Calculated properties

TaW<sub>2</sub>Mo<sub>2</sub> intermetallic (R-3m), (0001) surface plane, t<sub>film</sub> = 9.1 Å | OFR2 | electronic density of states near the Fermi level (within about 0.2 eV) 0.862 states/eV per atom